Computed values

We ran binary-encounter-Bethe (BEB) theory on Hartree-Fock orbitals with an ωB97M-V threshold on gaseous Ta(O)Me (name: methyloxotantalum) (remark: not checked against measurements; Hartree-Fock's electronic state may differ from DFT's; spin-contaminated) and found that its 50 eV total electron ionisation (EI) cross-section is 9.27 Å², its 70 eV total electron ionisation (EI) cross-section is 9.63 Å², its 100 eV total electron ionisation (EI) cross-section is 9.30 Å², its 200 eV total electron ionisation (EI) cross-section is 7.37 Å², its 500 eV total electron ionisation (EI) cross-section is 4.35 Å² and its 1000 eV total electron ionisation (EI) cross-section is 2.65 Å².
When gaseous PMe2Br is calculated with PBE0-D3(BJ), the dipole moment μ is 2.46 D, the E_HOMO is -6.90 eV, the computed energy difference between the LUMO and the HOMO is 6.03 eV, the zero-point vibrational correction is 200.5 kJ/mol, the S° at T = 298 K is 335 J/(mol K) and the calculated harmonic wavenumber of the strongest IR absorption band is 392 cm^-1.
We ran rev-vdW-DF2 on an adsorbed layer of SiH3 on Si-terminated Mo5Si3(110) (supercell area of 1.01 nm²) (remark: at best metastable in rev-vdW-DF2; a forced packing, past saturation) and found that its work function Φ at 9.9 nm⁻² is 4.45 eV and its average Bader charge per adsorbate at a coverage of 9.9 nm⁻² is -0.09 e.
We ran r2SCAN+rVV10 on antipolar orthorhombic (Pbca) ZrO2 with Mg on 3.12% of the cation sites and compensating vacancies on 1.56% of the O sites (clamped to the polar phase's (001) plane at -3% biaxial strain, in its own lowest orientation, one quasi-random Zr31MgO63 cell) and found that its effective coordination number of magnesium is 5.8, its average bond length of Mg is 2.122 Å, its effective coordination number of zirconium is 6.7, its average bond length of Zr is 2.138 Å, its effective coordination number of oxygen is 3.4 and its average bond length of O is 2.136 Å.
When the dissociative attachment of a free electron to GeF2 (gas phase, products GeF⁻ and F) is calculated with r2SCAN-D4//ωB97X-D3(BJ) (remark: not checked against measurements), the thermodynamic energy threshold E_thr at 0 K is 4.53 eV.
We ran r2SCAN on a Ga atom (bonded to 4 O; 3.82 Å from the defect) at an O vacancy holding one H (charge -1; as H on metal; the missing O was bonded to 4 In; nearest metals Ga at 1.6 Å, In at 2.2 Å, In at 2.3 Å, In at 2.6 Å and In at 3.7 Å) in amorphous InGaO_x (In/Ga = 3/1) (remark: not checked against measurements; a learned potential made the glass; it may ionize in a larger cell; metals trap two of the electrons, and in HSE06 such forms are almost never as stable as charge +1; without the cell's charged background, about 0.2 eV higher per unit of positive charge; with the core hole its sign may differ) and found that its initial-state Ga 1s binding energy relative to the average for gallium in the defect-free film is -0.14 eV and its initial-state gallium 1s core-electron binding energy minus that of the same atom without the defect is 0.10 eV.
When the reaction Hf(NMe2)4 → HfC8H24N4(H2)* (in which the surface's O-H bond parts, with what it took from the surface in brackets; Hf(NMe2)4 = tetrakis(dimethylamido)hafnium) at a full inhibitor layer of (dimethylamino)trimethylsilane (bound by SiMe3(NMe2) + H* → SiC3H9* + C2H7N; 2.7 per nm²), less one molecule per cell, on a-WO3 surface (4.1 OH nm⁻²) representing the native oxide of tungsten (surface cell area 1.46 nm²) is calculated with HSE06-D3(BJ)//r2SCAN+rVV10 (remark: not checked against measurements; one patch of a glass that a learned potential made), the energy of the adsorbed products relative to the separated reactants is -0.65 eV.
When magnesium-doped Hf0.5Zr0.5O2, monoclinic P21/c polymorph, 3.12% cation-site substitution, 1.56% of O sites vacant as compensation (εxx = εyy = -2% referred to the polar phase's (001) plane, this phase's own lowest-energy orientation, one SQS realization, Zr16Hf15MgO63) is calculated with r2SCAN (remark: not checked against measurements), the relative energy with respect to the ferroelectric Pca2_1 film is -41.9 meV per formula unit.
When a scandium interstitial defect (Sc_{i}) in diamond cubic Si (charge +1, spin 1, about C3v symmetry, nucleus: Si with 4 Si at 2.32 to 2.49 Å and 1 Sc at 2.51 Å, 2.51 Å from the atom with the most spin, mean of 3 alike) is calculated with r2SCAN on HSE06 geometries (remark: the ground state is unsure), the ∫(ρ↑ − ρ↓) dV over the atom's Voronoi cell is 0.039 electrons.
When oxygen vacancy near the a-SiO2/a-InGaZnO4 interface (5.9 Å into the amorphous SiO2 from interface 2, total charge 0, reaction: Si-Si + HF → Si-F + H-Si) is calculated with r2SCAN+rVV10 + transition-state theory with a kT/h prefactor (remark: one path at one site in one model; may include a change elsewhere in the stack; the reactants have a lower arrangement; not checked against measurements), the base-10 logarithm of the zero-point-corrected forward rate in s⁻¹ at 125 °C is -4.7 and the base-10 logarithm of the zero-point-corrected forward rate in s⁻¹ at 400 °C is 2.7.
We ran RPBE on r2SCAN geometries on chromium diffusion by exchange with a vacancy in ScAl3 (space group Pm-3m, no. 221) (substitutional on the Al site, paired with an Al vacancy, chemical potentials limited by the elemental phases or spontaneous vacancy formation, competing compounds neglected) (remark: the same calculation in r2SCAN missed its lab check; diffusion in real samples may be far faster) and found that its activation energy for diffusion including vacancy formation in the aluminum-rich limit is 2.53 eV and its activation energy for diffusion including vacancy formation in the scandium-rich limit is 1.95 eV.
We ran PW6B95-D3(BJ)//ωB97X-D3(BJ) on the product complex for Si(OCH3)3(CH2CH2CH3) + HOSiH2OSiH2OH → Si(OCH3)2(CH2CH2CH3)(OSiH2OSiH2OH) + CH3OH in the gas phase (singlet; path: proton relay through the neighboring OH; second reactant: a molecular model of a pair of neighbouring silanols; surface modeled: silica) (remark: not checked against measurements) and found that its enthalpy relative to the separated reactants at 298 K is -78.1 kJ/mol.
We ran transition-state theory on r2SCAN+rVV10 on Mo(CO)6 adsorbed on a full inhibitor layer of pyridine (bound by pyridine → pyridine*; 0.9 per nm²) on amorphous Al2O3 with 7.2 OH per nm² (1.11 nm² cell, gas at 10 Pa) (remark: not checked against measurements; one patch of a glass that a learned potential made; the slab has a lower form; with estimated vibrations) and found that its log10 of the equilibrium fractional coverage by the intact molecule at 250 °C, ignoring reactions is -4.8.
We ran ωB97M-V/C-PCM//B3LYP-D4 on the bond-cleaving attack of F⁻ in water on the Ti–N bond of TiF3-NH2 (a model cluster for an oxidized Ti nitride surface) (3 added explicit waters, c(etchant) = 1 mol/L, via initial addition of the new group to the metal) (remark: this method missed its lab check; includes the metal's uptake of water; the metal may hold too few waters) and found that its complexation free energy at 25 °C (reactant complex minus separated reactants) is -98.7 kJ/mol, its Gibbs free energy of the first transition state (Ti-F bond formation) relative to the separated reactants at 25 °C is -72.3 kJ/mol, its Gibbs energy with respect to the infinitely separated reactants of the intermediate with the bond intact and a new group other than water coordinated to the metal at 25 °C is -145.9 kJ/mol, its Gibbs energy of the Ti–N cleavage transition state (TS2) at 25 °C measured from the reactants at infinite separation is -107.5 kJ/mol and its Gibbs energy ΔG of the post-reactive complex relative to the reactants at infinite separation (25 °C) is -134.3 kJ/mol.
We ran optB86b-vdW on r2SCAN geometries on a titanium-for-zirconium substitution (TiZr) in ZrN (space group Fm-3m, no. 225) (remark: not checked against measurements) and found that its dissolution energy of Ti with elemental bulk Ti and Zr as reference states is 0.44 eV.
We ran dielectric-dependent range-separated hybrid r2SCAN on Zn on Sn's site in free-standing monolayer 1T-SnSe2 (remark: such values missed their lab check) and found that its (0/2−) level relative to the valence band maximum is 1.85 eV, its (0/2−) level's depth below the conduction band minimum is 0.51 eV and its position of the 0/-2 defect transition level relative to E_vac is -5.20 eV.
When an excess La atom in non-crystalline LaAlO3 (mean of per-cell minimum-energy sites) is calculated with DD-PBE0 on r2SCAN geometries (remark: not checked against measurements; a learned potential made the glass; charge or spin leaves the guest in some cells), the (3+/2+) level relative to the valence band maximum is 4.55 eV.
When aqueous Si-N scission with OH⁻ as the etching species (Si(OH)3-NHSi(CH3)3 cluster for SiCN) (3 additional explicit H₂O, etchant at 1 mol L⁻¹, associative reaction path) is calculated with PBE0-D3(BJ)/SMD//B3LYP-D4 (remark: this method missed its lab check), the Gibbs energy ΔG of the post-reactive complex relative to the reactants at infinite separation (25 °C) is -39.9 kJ/mol.
We ran RPBE//r2SCAN+rVV10 on the reaction SiH2Cl* → SiH2* + Cl* (decomposition of an adsorbed fragment; the group's Cl moves to a surface Si atom that is three or more bonds from its site, and its Si atom bonds to a surface Si atom that is two bonds from its site) at the two atoms of one dimer (Ge-SiH2Cl and Ge-Cl) on otherwise clean Si(001)-2×1 (2.36 nm² cell) (remark: not checked against measurements; a state with two lone dangling bonds may have a lower, spin-polarized form) and found that its net energy change on reaction, ΔE is -0.31 eV.
When the reaction Hf* + 4 Cl* + N2H4(g) → Hf vacancy + HfCl4(N2H4)(g) at a top Hf atom (originally bonded to 4 O and 3 Cl) on chlorinated monoclinic HfO2(-111), with 9.2 Cl per nm² (1.31 nm² cell) is calculated with rev-vdW-DF2//r2SCAN+rVV10 (remark: not checked against measurements; includes the strain of a crowded layer; may include a rearrangement of the surface), the overall reaction energy, normalised to the number of atoms removed is -0.21 eV.
When a hydrogen interstitial defect (H_{i}) in beta-Si3N4 (total spin moment of 1 μB in the 0 charge state and 0 μB in the -1 charge state, with a metastable structure in the -1 charge state) is calculated with DD-r2SCAN (remark: one charge is never the lowest (negative U); one vibration describes it poorly; such barriers missed their lab check, and real ones can be far lower), the classical barrier for hole capture at charge state -1 (configuration-coordinate diagram) is 0.72 eV and the Marcus-theory energy barrier to hole capture, initial charge -1 is 0.32 eV.
We ran r2SCAN+rVV10 on SiHCl3 on amorphous InGaZnO4 with 6.9 OH/nm² (not dissociated, surface concentration 0.86E14 cm-2) (remark: not checked against measurements; one small patch, and a learned potential made the glass; the surface is metastable, as it has a lower form; at best metastable, as a reacted form is lower in r2SCAN+rVV10; a bond of the surface opens) and found that its E_ads (negative for stable adsorption) is -1.34 eV.
When a single F-for-Si substitution in the surface plane of TiSi(210) with mixed Si/Ti termination (axes b < c < a, F relaxes off the site) is calculated with RPBE on rescaled rev-vdW-DF2 geometries (remark: the same calculation in rev-vdW-DF2 missed its lab check on pure metals), the reaction energy for substituting F for Si, consuming HF(g) and yielding ½ H2(g) and Si(s) is 0.02 eV and the segregation energy E_seg with respect to the same type of site at a depth of 5.0 Å (negative if this site is favoured) is -1.75 eV.
We ran r2SCAN+rVV10 on a free-standing (111) slab of polar orthorhombic (Pca21) ZrO2 with 5 cation layers (bulk P ∥ c, 1×2 cell, 3 × [F⁻(ads) on the +P face, substitutional F_O on the −P face] per 92 Å² cell) (remark: not checked against measurements; the k-mesh can miss a band edge) and found that its ionization potential of the positively poled surface is 6.97 eV, its IP on the negative side of the polarization is 6.59 eV, its electron affinity (EA) on the face with positive polarisation charge is 2.96 eV, its depth of the conduction band minimum below the vacuum level of the negative polar face is 2.58 eV and its computed electronic band gap (counting any surface states) is 4.01 eV.